Simulation summary

At the hybrid DFT (HSE06) level, BaRu3Ni2 (P6/mmm) shows a theoretical band gap of 0.0 eV.
As measured, Kr (solid, Fm-3m) at ambient pressure has a band gap of 11.7 eV (20 K, optical absorption). At the r2SCAN+rVV10 level, Kr (Im-3m) (at 3 GPa) shows a theoretical band gap of 8.2 eV.